Simulation summary

With DFT-PBEsol, we obtain for calcium and tin co-doped AlN, hexagonal BN-like polymorph with planarity enforced, 25% and 25% of cation sites respectively (stress-free, one quasi-random Al24Ca12Sn12N48 cell) (remark: not checked against measurements) a cell length a of 3.574 Å and a c of 4.516 Å. With rev-vdW-DF2, we obtain for the band of the Si-N stretch of NH2 bonded to Si (3 modes per cell) at the reacting site before the step N-H* + Ru(EtCp)(dmpd) → N-Ru(EtCp)* + Hdmpd (dmpd = 2,4-dimethylpentadienyl) on β-phase Si3N4 (0001) surface with areal densities of 6.0 NH2/nm² and 6.0 NH/nm² (1.5 nm² cell) (remark: not checked against measurements) an IR intensity per cell with the field normal to the surface of 61 km/mol. Calculations on a surface Si atom (bonded to Cl and 2 Si, and to B of the adsorbate; 1.8 Å below the adsorbate-free surface's top heavy atom) beside reacted BH3 (inserted into a surface Si-Si bond) on Cl/Si(100)-(2×1) (1 ML, one Cl per dimer atom) (coverage 0.85 per nm²) with r2SCAN on r2SCAN+rVV10 geometries (remark: other products may be lower) yield a Bader charge on Si in the ground state of 1.38 e and a final-state Bader charge of Si, including the core-hole charge of 0.17 e. With G0W0@ωB97X-D3(BJ)//ωB97X-D3(BJ), we obtain for gaseous SnMe2(OH) (name: hydroxodimethyltin) (remark: not checked against measurements) a binding energy of occupied level 1, counted from the highest, with levels of like energy grouped of 7.8 eV, a binding energy of occupied level 2, counted from the highest, with levels of like energy grouped of 10.0 eV, a binding energy of occupied level 3, counted from the highest, with levels of like energy grouped of 10.5 eV, a binding energy of occupied level 4, counted from the highest, with levels of like energy grouped of 11.0 eV, a binding energy of occupied level 5, counted from the highest, with levels of like energy grouped of 11.3 eV and a binding energy of occupied level 6, counted from the highest, with levels of like energy grouped of 11.6 eV. Calculations on interstitial Sb (Sb_i) diffusion in Al1 C1 V2 in P63/mmc, hexagonal with DFT-r2SCAN yield a m_Sb at the TS of 0 μB, a relaxation volume at the saddle point of 24.6 Å3, a shortest Sb-Al interatomic distance at the saddle point of 2.47 Å and a shortest Sb-V interatomic distance at the saddle point of 2.55 Å. With DFT-HSE06, we obtain for the Li_Al-S_N complex in Al1 N1 (charge +2, spin 3/2, about C3v symmetry, nucleus: Al with 4 N at 1.85 to 1.94 Å and 1 Li at 2.58 Å, 1.94 Å from the atom with the most spin, mean of 3 alike) (remark: the ground state is unsure; the isotropic part lacks core polarization) a principal ²⁷Al hyperfine coupling of smallest magnitude of -5.88 MHz, a principal ²⁷Al hyperfine coupling of second-largest magnitude of -8.44 MHz and a largest-magnitude principal component of A(²⁷Al) of -8.55 MHz. With optB86b-vdW on r2SCAN geometries, we obtain for Sc solute in Al2 Pt1 in Fm-3m, cubic (rich limits set by the pure elements or spontaneous vacancies, ignoring other compounds) (remark: the same calculation in r2SCAN missed its lab check) an activation energy for Al-vacancy-mediated diffusion at equilibrium under Pt-rich conditions, referenced to the most stable site of 1.76 eV and an equilibrium activation energy for diffusion by the Al vacancy mechanism, relative to its most stable site (Al-rich limit) of 3.09 eV. With PBEsol on HSE06 geometries, we obtain for Ba_Hf in monoclinic HfO2 (charge -1, spin 1/2, about C1 symmetry, nucleus: Hf with 7 O at 2.04 to 2.21 Å, 2.16 Å from the atom with the most spin) (remark: this charge is never the stable one; the isotropic part lacks core polarization) a Hf-177 isotropic HFCC of -8.48 MHz and an axial part (A∥ − A_iso)/2 of the ¹⁷⁷Hf hyperfine tensor of -0.41 MHz. With ωB97M-V/SMD//B3LYP-D4, we obtain for the aqueous cleavage of the Ge-Ge bond of Ge(GeH3)2F-GeH3 (a cluster model of germanium) by OH⁻ (3 further explicit waters, etchant at 1 mol/L, associative path) (remark: this method missed its lab check; no saddle was found, so a constrained structure stands in for it) a first transition-state free energy referenced to the reactants at infinite separation (germanium–oxygen bond formation, 25 °C) of 28.6 kJ mol⁻¹ and a ΔG(TS2, Ge–Ge cleavage) vs. separated reactants at 25 °C of 72.1 kJ mol⁻¹. With DFT-HSE06, we obtain for Si-site Mg paired with Si-site vanadium in 4H-SiC (4H polytype, charge -2, spin 1/2, on the quasi-cubic site of Si and the quasi-cubic site of Si, about C1 symmetry, nucleus: Mg with 4 C at 2.08 to 2.11 Å, part of the defect, 3.04 Å from the atom with the most spin) a ²⁵Mg quadrupolar coupling constant C_Q of 4.33 MHz, an asymmetry parameter η of 0.53, a spin-up minus spin-down electron count in the atom's Voronoi cell of -0.004 electrons, an atomic p spin population ρ_p (PAW sphere) of -0.001 electrons and an atomic d spin population ρ_d (PAW sphere) of -0.001 electrons. Calculations on the F_N-Mn_Ga complex in Ga1 N1 (charge +1, spin 5/2, about Cs symmetry, nucleus: Mn with 3 N at 2.02 to 2.03 Å and 1 F at 2.29 Å, part of the defect and with the most spin) with r2SCAN on HSE06 geometries (remark: not checked against measurements) yield a manganese-55 quadrupolar coupling constant of 110 MHz. With DFT-r2SCAN, we obtain for carbon on the oxygen site with added fluorine near the interface of a-HfO2 on a-In2O3 (6.4 Å into the amorphous In2O3 from interface 1) (remark: one site in one model; one charge is only metastable; includes a wider rearrangement of the stack; an unsure charge correction; its depth differs with its charge; the same calculation in HSE06 missed its lab check) a defect level (+5/+3) above E_V of a-In2O3 of 3.28 eV. With ωB97M-V//r2SCAN+rVV10, we obtain for the etch reaction MgCl2(s) + Htfac(g) → MgCl(tfac)(g) + HCl(g) (tfac = trifluoroacetylacetonate) of MgCl2 in its bulk form in R-3m (remark: only r2SCAN+rVV10 has a lab check's verdict) a net reaction energy per atom removed of 2.01 eV. Calculations on K_i in zincblende AlP with HSE06 + a hydrogenic model with r2SCAN's band mass (remark: a lower state may be missing; this method missed its lab check) yield a (+1/0) CTL above the VBM of 2.23 eV and a (+1/0) CTL below the CBM of 0.05 eV. With HSE06 on r2SCAN geometries, we obtain for 1.3×10²¹ cm⁻³ Ti-doped SiC (polytype 4H, P63mc, Si-site dopant fraction 2.78%) (periodic array of neutral dopants, site beside 4 C (quasi-cubic), at the undoped r2SCAN lattice, site symmetry 3m, no spin-orbit coupling) (remark: not checked against measurements; another form is close in energy, and other methods may prefer it) a host-band free-carrier count per dopant of 0.00. Calculations on the aqueous cleavage of the Si-O bond of Si(OH)3-OB(OH)3⁻ (a cluster model of borosilicate glass) by water (helped by NH3) (3 further explicit waters, etchant at 1 mol/L, associative path) with r2SCAN-D4/SMD//B3LYP-D4 (remark: this method missed its lab check; in ωB97M-V/SMD it lies below a neighboring minimum, so is no barrier from that side) yield a ΔG(separated reactants → TS2) at 25 °C (H transfer) of 40.6 kJ mol⁻¹. With DFT-r2SCAN, we obtain for an O atom (bonded to 3 Ga; 2.77 Å from the defect) at interstitial H (charge -1; as H on metal; nearest metals Ga at 1.6 Å, In at 2.5 Å, Ga at 2.7 Å, Ga at 2.8 Å and In at 3.5 Å) in amorphous In-Ga oxide (In:Ga = 1:2) (remark: such values missed their lab check; a learned potential made the glass; usually not the lowest form at this charge; includes a lasting rearrangement of the glass) a ¹⁷O quadrupolar coupling constant C_Q of 5.09 MHz and an electric field gradient asymmetry parameter of 0.53. With optB88-vdW//rev-vdW-DF2, we obtain for the reaction Hf(NH2)Br2* → Hf(NH)Br2* + H* on Hf/N-terminated HfN(100) (remark: the same calculation in rev-vdW-DF2 missed its lab check; the barrier may be too low, as DFT didn't follow the whole path) an intrinsic activation energy of the surface step, from the adsorbed reactant of 0.66 eV. With DFT-HSE06, we obtain for lanthanum-substituted HfO2 in the ferroelectric o-phase (Pca21) with a cation doping level of 12.5%, a compensating vacancy concentration of 3.12% of O sites and sequential dopant filling of adjacent (001) cation layers (stress-free, Hf28La4O62 cell, single domain, axis 1 the long one and 3 along the polarization as counted from fluorite) (remark: not checked against measurements; the polar phase is strongly distorted) a d33 piezoelectric coefficient of -1.9 pm/V, a d31 piezoelectric coefficient of -0.8 pm/V, a d32 piezoelectric coefficient of -1.1 pm/V, a d15 piezoelectric coefficient of -0.4 pm/V, a d24 piezoelectric coefficient of 5.5 pm/V and a d33,f piezo coefficient of a clamped thin film (c-axis direction) of -2.60 pm/V. Calculations on the reaction H2* + Cl* → HCl* + H* on Ru/Si-terminated CsCl-type RuSi(110) precovered with 8.2 Cl per nm² (0.97 nm² cell) with optB88-vdW//rev-vdW-DF2 (remark: the same calculation in rev-vdW-DF2 missed its lab check on clean surfaces' barriers; the layer has a lower arrangement that the search missed; the surface itself rearranges; the layer rearranges into a higher form than its reference, and a lower one may exist; the search may have missed a lower arrangement of the layer; it binds differently on the clean surface) yield a coverage-induced shift of the transition-state energy from its clean-surface value, both relative to the gas phase of 1.02 eV. With DFT-r2SCAN, we obtain for the polar Pca2₁ phase of ZrO2 with 6.25 cat.% Er and compensating vacancies on 1.56% of O sites ((111) film at 0% biaxial strain, one quasi-random Zr30Er2O63 cell, uniform polarization reversal through the tetragonal structure) (remark: not checked against measurements) a ΔE_sw (switching barrier) of 31.5 meV per formula unit, an energy of the polarization-reversed state with respect to the starting state, for a fixed dopant arrangement of 12.3 meV per formula unit and a switched charge density along c divided by two (P_s) of 46.6 μC cm⁻². Calculations on an O atom (bonded to 1 In and 2 Zn; to 1 In and 3 Zn without the defect; 1.69 Å from the defect) at interstitial H (charge -1; as a hydroxyl; nearest metals Zn at 2.4 Å, Zn at 2.4 Å, In at 2.6 Å, Zn at 2.7 Å and In at 2.9 Å) in a-In-Zn-O (cation ratio In:Zn = 1:5) with DFT-r2SCAN (remark: such values missed their lab check; a learned potential made the glass; it may ionize in a larger cell; metals trap two of the electrons, and in HSE06 such forms are almost never as stable as charge +1) yield a ¹⁷O quadrupolar coupling constant C_Q of -3.20 MHz and an electric field gradient asymmetry parameter of 0.76. With binary-encounter-Bethe (BEB) theory on G0W0 levels//ωB97X-D3(BJ), we obtain for gaseous VH4 (name: vanadium tetrahydride) (remark: not checked against measurements) a rate coefficient for ionization by electron impact (Maxwell–Boltzmann distribution, k_BT_e = 2 eV) of 1.5e-16 m³/s, a rate coefficient for ionization by electron impact (Maxwell–Boltzmann distribution, k_BT_e = 3 eV) of 1.4e-15 m³/s, a rate coefficient for ionization by electron impact (Maxwell–Boltzmann distribution, k_BT_e = 5 eV) of 9.3e-15 m³/s and a rate coefficient for ionization by electron impact (Maxwell–Boltzmann distribution, k_BT_e = 10 eV) of 4.6e-14 m³/s. With DFT-HSE06, we obtain for Si on Ga's site next to Te on P's site in zinc-blende GaP in F-43m (in its lowest form at each charge) (remark: the pair may not be bound; not checked against measurements) a hydrostatic strain-induced shift in formation energy for charge state q = +2 at ΔV/V = -1.5%, with E_F at the valence band maximum of 121 meV, a hydrostatic strain-induced shift in formation energy for charge state q = +2 at ΔV/V = +1.5%, with E_F at the valence band maximum of -118 meV, an E_f(ε) − E_f(0) for charge state q = +2 with E_F at the VBM, biaxial strain ε = -2% in the (001) plane, most favorable orientation of 343 meV, an E_f(ε) − E_f(0) for charge state q = +2 with E_F at the VBM, biaxial strain ε = +2% in the (001) plane, most favorable orientation of 91 meV, a formation enthalpy change of the defect in charge state +2 with uniaxial loading along [110] to -1% strain, preferred orientation, Fermi energy at the valence-band edge of 160 meV and a formation enthalpy change of the defect in charge state +2 with uniaxial loading along [110] to +1% strain, preferred orientation, Fermi energy at the valence-band edge of 19 meV.